Formula	Space group	Functional	Result
tetragonal Ag$_{2}$InGaTe$_{4}$	#82	r2SCAN+rVV10	298 K rms displacement ⟨u_c²⟩^(1/2) of tellurium atoms 0.135 angstrom; root-mean-square displacement of tellurium perpendicular to the c axis at 298 K 0.129 angstrom
triclinic HfTi$_{3}$O$_{8}$	#2	r²SCAN	square root of the a-axis mean-square displacement of O at 298 K 0.073 angstrom; RMS atomic displacement (O, b axis, 298 K) 0.077 angstrom; 298 K rms displacement ⟨u_c²⟩^(1/2) of oxygen atoms 0.078 angstrom
Pb2CrO5	C2/m	r²SCAN	square root of the a-axis mean-square displacement of O at 298 K 0.145 angstrom; RMS atomic displacement (O, b axis, 298 K) 0.174 angstrom; 298 K rms displacement ⟨u_c²⟩^(1/2) of oxygen atoms 0.161 angstrom
orthorhombic AgCrSnS$_{4}$	#74	r²SCAN	square root of the a-axis mean-square displacement of Ag at 298 K 0.131 angstrom; RMS atomic displacement (Ag, b axis, 298 K) 0.109 angstrom; 298 K rms displacement ⟨u_c²⟩^(1/2) of silver atoms 0.119 angstrom; square root of the a-axis mean-square displacement of Cr at 298 K 0.080 angstrom; RMS atomic displacement (Cr, b axis, 298 K) 0.082 angstrom; 298 K rms displacement ⟨u_c²⟩^(1/2) of chromium atoms 0.081 angstrom
BaC2	C2/c	r²SCAN	square root of the a-axis mean-square displacement of Ba at 298 K 0.123 angstrom; RMS atomic displacement (Ba, b axis, 298 K) 0.131 angstrom; 298 K rms displacement ⟨u_c²⟩^(1/2) of barium atoms 0.133 angstrom; square root of the a-axis mean-square displacement of C at 298 K 0.174 angstrom; RMS atomic displacement (C, b axis, 298 K) 0.160 angstrom; 298 K rms displacement ⟨u_c²⟩^(1/2) of carbon atoms 0.163 angstrom
orthorhombic NaMnVO$_{4}$	#62	r2SCAN+U	square root of the a-axis mean-square displacement of V at 298 K 0.072 angstrom; RMS atomic displacement (V, b axis, 298 K) 0.088 angstrom; 298 K rms displacement ⟨u_c²⟩^(1/2) of vanadium atoms 0.074 angstrom; square root of the a-axis mean-square displacement of O at 298 K 0.112 angstrom; RMS atomic displacement (O, b axis, 298 K) 0.112 angstrom; 298 K rms displacement ⟨u_c²⟩^(1/2) of oxygen atoms 0.104 angstrom
orthorhombic TiW	#65	r²SCAN	square root of the a-axis mean-square displacement of Ti at 298 K 0.075 angstrom; RMS atomic displacement (Ti, b axis, 298 K) 0.081 angstrom; 298 K rms displacement ⟨u_c²⟩^(1/2) of titanium atoms 0.070 angstrom; square root of the a-axis mean-square displacement of W at 298 K 0.059 angstrom; RMS atomic displacement (W, b axis, 298 K) 0.068 angstrom; 298 K rms displacement ⟨u_c²⟩^(1/2) of tungsten atoms 0.062 angstrom
Cd2(SeO3)F2	Pnma	r²SCAN	square root of the a-axis mean-square displacement of O at 298 K 0.143 angstrom; RMS atomic displacement (O, b axis, 298 K) 0.096 angstrom; 298 K rms displacement ⟨u_c²⟩^(1/2) of oxygen atoms 0.133 angstrom; square root of the a-axis mean-square displacement of F at 298 K 0.100 angstrom; RMS atomic displacement (F, b axis, 298 K) 0.162 angstrom; 298 K rms displacement ⟨u_c²⟩^(1/2) of fluorine atoms 0.123 angstrom
KLa2TaO6	C2/m	r²SCAN	square root of the a-axis mean-square displacement of Ta at 298 K 0.065 angstrom; RMS atomic displacement (Ta, b axis, 298 K) 0.065 angstrom; 298 K rms displacement ⟨u_c²⟩^(1/2) of tantalum atoms 0.062 angstrom; square root of the a-axis mean-square displacement of O at 298 K 0.088 angstrom; RMS atomic displacement (O, b axis, 298 K) 0.089 angstrom; 298 K rms displacement ⟨u_c²⟩^(1/2) of oxygen atoms 0.095 angstrom
monoclinic Ca$_{2}$HoTaO$_{6}$	#14	r²SCAN	square root of the a-axis mean-square displacement of Ca at 298 K 0.085 angstrom; RMS atomic displacement (Ca, b axis, 298 K) 0.080 angstrom; 298 K rms displacement ⟨u_c²⟩^(1/2) of calcium atoms 0.091 angstrom; square root of the a-axis mean-square displacement of Ho at 298 K 0.065 angstrom; RMS atomic displacement (Ho, b axis, 298 K) 0.061 angstrom; 298 K rms displacement ⟨u_c²⟩^(1/2) of holmium atoms 0.066 angstrom
monoclinic ZnNiGaO$_{4}$	#15	r2SCAN+U	square root of the a-axis mean-square displacement of Ga at 298 K 0.062 angstrom; RMS atomic displacement (Ga, b axis, 298 K) 0.062 angstrom; 298 K rms displacement ⟨u_c²⟩^(1/2) of gallium atoms 0.059 angstrom; square root of the a-axis mean-square displacement of O at 298 K 0.067 angstrom; RMS atomic displacement (O, b axis, 298 K) 0.067 angstrom; 298 K rms displacement ⟨u_c²⟩^(1/2) of oxygen atoms 0.069 angstrom
hexagonal Mn$_{3}$SnO$_{8}$	#186	r2SCAN+U	298 K rms displacement ⟨u_c²⟩^(1/2) of manganese atoms 0.064 angstrom; root-mean-square displacement of manganese perpendicular to the c axis at 298 K 0.053 angstrom; 298 K rms displacement ⟨u_c²⟩^(1/2) of tin atoms 0.055 angstrom; root-mean-square displacement of tin perpendicular to the c axis at 298 K 0.061 angstrom; 298 K rms displacement ⟨u_c²⟩^(1/2) of oxygen atoms 0.074 angstrom; root-mean-square displacement of oxygen perpendicular to the c axis at 298 K 0.067 angstrom